Computed values

Calculations on Ge2C3 [I-4m2] with DFT-r2SCAN yield a lowest Γ-point phonon frequency excluding acoustic modes (imaginary reported as negative) of 100.8 cm⁻¹.
Calculations on S3SeTe2Zr3 [Cm] ((001) in-plane biaxial strain of -1.5%) with r2SCAN+D3(BJ) yield a lowest Γ-point phonon frequency excluding acoustic modes (imaginary reported as negative) of 45.72 cm⁻¹.
With DFT (LDA), we obtain for CCdN2 [R-3m] (shear strain of +2.4% between the [11-20] and [1-100] directions) a lowest Γ-point phonon frequency excluding acoustic modes (imaginary reported as negative) of 196.4 cm⁻¹, a direction-averaged optical dielectric constant of 4.710 and a static refractive index n(0) averaged over directions of 2.170.
With PET-MAD-S 1.6 (machine-learned potential), we obtain for InAlSe2 (indium aluminum selenide) [C2/c] a lowest Γ-point phonon frequency excluding acoustic modes (imaginary reported as negative) of 19.57 cm⁻¹.
Calculations on K2Tl3InCl6 [C2] (on the lattice of K2Tl3InBr6) with DFT-r2SCAN yield a lowest Γ-point phonon frequency excluding acoustic modes (imaginary reported as negative) of -47.06 cm⁻¹, a direction-averaged optical dielectric constant of 3.154 and a static refractive index n(0) averaged over directions of 1.776.
With DFT-r2SCAN, we obtain for Cs2CaSe2 (cesium calcium selenide) [Ibam] a lowest Γ-point phonon frequency excluding acoustic modes (imaginary reported as negative) of 29.93 cm⁻¹, a direction-averaged optical dielectric constant of 3.450 and a static refractive index n(0) averaged over directions of 1.857.
Calculations on RbYSTe [R3m] (on the lattice of CsYSTe) with DFT-HSE06 yield a lowest Γ-point phonon frequency excluding acoustic modes (imaginary reported as negative) of 53.35 cm⁻¹.
With DFT-PBEsol, we obtain for Pb5S2Se2Te [R3m] (+2% uniaxial strain along [0001], other dimensions held) a lowest Γ-point phonon frequency excluding acoustic modes (imaginary reported as negative) of 27.72 cm⁻¹.
With DFT-PBEsol, we obtain for Hg5S3SeTe [R3m] a lowest Γ-point phonon frequency excluding acoustic modes (imaginary reported as negative) of 15.17 cm⁻¹.
Calculations on RbCl2 [I4/mmm] with optB88-vdW yield a lowest Γ-point phonon frequency excluding acoustic modes (imaginary reported as negative) of 27.38 cm⁻¹.
Calculations on FrPtF6 (francium platinum fluoride) [R-3m] with PET-MAD-S 1.6 (machine-learned potential) (remark: doubtful: it relaxed to a cell whose proportions differ from the given one's by over 8%) yield a lowest Γ-point phonon frequency excluding acoustic modes (imaginary reported as negative) of 63.18 cm⁻¹.
With DFT-PBEsol, we obtain for δ-Al3Ni2 [P-3m1] a lowest Γ-point phonon frequency excluding acoustic modes (imaginary reported as negative) of 202.8 cm⁻¹.
With DFT (LDA), we obtain for As4GeSTe6 [P-3m1] a lowest Γ-point phonon frequency excluding acoustic modes (imaginary reported as negative) of 18.29 cm⁻¹.
With DFT-PBEsol, we obtain for CrCo2Zn [Fm-3m] a lowest Γ-point phonon frequency excluding acoustic modes (imaginary reported as negative) of 167.9 cm⁻¹.
Calculations on KGaSi [P63/mmc] with BEEF-vdW yield a lowest Γ-point phonon frequency excluding acoustic modes (imaginary reported as negative) of 28.31 cm⁻¹.
With DFT-PBEsol, we obtain for NbVO5 (niobium vanadium oxide) [Ama2] ((001) in-plane biaxial strain of +3.6%) a lowest Γ-point phonon frequency excluding acoustic modes (imaginary reported as negative) of 51.83 cm⁻¹, a direction-averaged optical dielectric constant of 3.727 and a static refractive index n(0) averaged over directions of 1.931.
With optB88-vdW, we obtain for VGeAs [I4mm] (on the lattice of NbGeAs) a lowest Γ-point phonon frequency excluding acoustic modes (imaginary reported as negative) of 93.57 cm⁻¹.
With r2SCAN+D3(BJ), we obtain for MgO6P2 [C2/m] a lowest Γ-point phonon frequency excluding acoustic modes (imaginary reported as negative) of -281.9 cm⁻¹, a direction-averaged optical dielectric constant of 2.720 and a static refractive index n(0) averaged over directions of 1.649. As measured, MgO6P2 (amorphous) has a refractive index of 1.4974 (at 546.06 nm, melt-quenched glass).
With SevenNet-l3i5 (machine-learned potential), we obtain for SnMg3SeTe3 [Pmm2] a lowest Γ-point phonon frequency excluding acoustic modes (imaginary reported as negative) of 31.61 cm⁻¹.
With DFT-r2SCAN, we obtain for AlGa3P3Sb [Pm] a lowest Γ-point phonon frequency excluding acoustic modes (imaginary reported as negative) of 50.93 cm⁻¹.
With HISS, we obtain for VPd2Pt intermetallic [P4/mmm] a lowest Γ-point phonon frequency excluding acoustic modes (imaginary reported as negative) of 126.2 cm⁻¹.
Calculations on Nb2Pt intermetallic [I4/mcm] (P = 12 GPa) with DFT-HSE06 yield a lowest Γ-point phonon frequency excluding acoustic modes (imaginary reported as negative) of 96.78 cm⁻¹.
Calculations on AlB2-type VB2 [P6/mmm] with DFT-r2SCAN yield a lowest Γ-point phonon frequency excluding acoustic modes (imaginary reported as negative) of 475.1 cm⁻¹.
With SevenNet-0 (machine-learned potential), we obtain for In3Sc2Os intermetallic [P4/mmm] a lowest Γ-point phonon frequency excluding acoustic modes (imaginary reported as negative) of 25.06 cm⁻¹.